DFT results

Task: estimate the r²SCAN+rVV10 result for the reaction Si-H* + InEt3 → Si-InEt2* + C2H6 (ligand exchange on a hydrogen-ended surface) on hydrogen-passivated Si(100)-2×1 surface with one H bonded to each dimer Si atom (calculated in a cell of 1.18 square nanometers).
Answer: H-C distance at the transition state (a bond that the reaction forms) 1.61 Å, In-Si distance at the transition state (a bond that the reaction forms) 2.97 Å, Si-H distance at the transition state (a bond that the reaction breaks) 1.81 Å, In-C distance at the transition state (a bond that the reaction breaks) 2.44 Å and lower bound on the transition state's imaginary frequency 1121 cm-1

Q: What does r²SCAN ΔSCF on r²SCAN+rVV10 geometries give for a surface Hf atom (bonded to 4 O and 2 F, and to F of the adsorbate; 0.9 Å below the adsorbate-free surface's top heavy atom) beside reacted MoF6 (split into F5Mo (on Hf and O) and F (on Hf)) on monoclinic HfO2 with a fluorinated (001) face carrying bridging fluorine at an areal density of 7.6 nm⁻² (areal coverage of 0.95 per square nanometer) (remark: its lab check passed, but had no case like this; one of several forms of this termination; the surface is metastable, as it has a lower form; other products may be lower; less sure for a transition metal in a compound)?
A: The core-level Hf 4f7/2 binding-energy shift (relative to the substrate's own line) is 0.75 eV, the initial-state part of the Hf 4f7/2 shift (relative to the substrate's own line) is 0.34 eV and the final-state (screening) part of the Hf 4f7/2 shift (relative to the substrate's own line) is 0.41 eV.